First-principles data

Compound; Space group; System; Theory; Remark; Substitution energy [eV]
Al2NiSr; No. 166; Ga(Al), 1/16 substitution; DFT-r2SCAN; -; -0.2
Au; Im-3m; Fe substituting for Au, 1 in 32; r2SCAN+rVV10; doubtful: the run may have ended in a false, metastable or unconverged electronic or spin state; 0.5
FeAl5; I4/mcm; Hg substituting for Al (2-fold site), 1 in 40; DFT-HSE06; -; 1.0
TiCu2Al; Fm-3m; Sb substituting for Al, 1 in 8; DFT (LDA); doubtful: it includes the strain energy of another functional's geometry; 1.6
Al2CuAg2; No. 160; Ni(Cu), 1/7 substitution; DFT-PBEsol; -; -0.2
c-Zr3N4; I-43d; K substituting for Zr, 1 in 12; BEEF-vdW; -; 7.0
tetragonal MoSrO4; -; Ta(Mo), 1/4 substitution; WC; doubtful: it includes the strain energy of another functional's geometry; 0.2
tetragonal HfSrO3; -; In(Sr), 1/8 substitution; r2SCAN+rVV10; -; 5.7
GaIn4P4Sb; No. 8; O(P) (site 2 of 4), 1/12 substitution; BEEF-vdW; -; -1.0
B1 ZrN; -; C(N), 1/16 substitution; DFT-PBEsol; -; 1.7
Ta3S4; P63/m; Se substituting for S (6-fold site), 1 in 16; DFT-PBEsol; -; 0.9
Al4Pt3IrY2; No. 115; La(Y), 1/8 substitution; PET-OMat-S (machine-learned potential); -; 0.1
HgCaSrP2; No. 36; Y(Sr), 1/6 substitution; MACE-MPA-0 (machine-learned potential); -; 0.2
Ga2Ru2Sc; No. 127; Cd(Ga), 1/12 substitution; MACE-MPA-0 (machine-learned potential); -; 1.5
CuAlTe2; I-42d; Mn substituting for Cu, 1 in 8; r2SCAN+rVV10; doubtful: it includes the strain energy of another functional's geometry; 0.7
ZrHfS2Se2; No. 10; P(Se) (next to 3 Zr), 1/8 substitution; SevenNet-l3i5 (machine-learned potential); doubtful: it includes the strain energy of another functional's geometry; 1.6
GaPd6Cr; No. 123; Pt(Pd) (next to 4 Cr and 8 Pd), 1/24 substitution; MACE-MPA-0 (machine-learned potential); -; -0.3
Ti2Rh6B; Fm-3m; Ta substituting for Ti, 1 in 8; DFT-r2SCAN; -; 0.3
chalcopyrite MgGeP2; -; As(Ge), 1/8 substitution; DFT-r2SCAN; -; 1.5
ZnMgSiO4; No. 26; Li(Mg), 1/4 substitution; DFT-PBEsol; -; 2.8
Al2Fe2La2C; No. 12; K(La), 1/8 substitution; PET-OMat-S (machine-learned potential); -; 3.0
Pb2AlLiO6; No. 146; Cd(Li), 1/4 substitution; DFT-HSE06; doubtful: it includes the strain energy of another functional's geometry; 2.1
fluorite-type Sn2Pt; -; Fe(Sn), 1/16 substitution; DFT-r2SCAN; doubtful; 0.7
In7As5Sb2; No. 119; Pb(In) (site 4 of 4), 1/14 substitution; r2SCAN+SOC; doubtful: it includes the strain energy of another functional's geometry; 1.4
Mo3Ti2Si4; No. 14; In(Si) (next to 4 Mo, 1 Si and 4 Ti), 1/16 substitution; r2SCAN+SOC; doubtful: it includes the strain energy of another functional's geometry; 2.1
In8P7As; No. 47; Ru(In) (site 1 of 4), 1/16 substitution; DFT-r2SCAN; -; 0.3
TiNbCo4Ag2; P-4m2; Ta substituting for Nb, 1 in 4; PET-OMat-S (machine-learned potential); -; -0.2
tetragonal NbKO3; -; Se(O) (next to 2 Nb), 1/24 substitution; SevenNet-0 (machine-learned potential); -; 4.3
Ga2Co2Y; No. 139; Lu(Y), 1/5 substitution; DFT-r2SCAN; -; 0.2
A15 IrNb3; -; vanadium substitutional on Ir, 1/8 substitution; DFT-r2SCAN; doubtful; 1.8
K2B2S7; No. 2; Ba(K), 1/8 substitution; DFT-PBEsol; -; -0.9
ilmenite TiNiO3; No. 148; Bi(Ti), 1/8 substitution; DFT (LDA); "not the ground state; doubtful: it includes the strain energy of another functional's geometry"; 7.4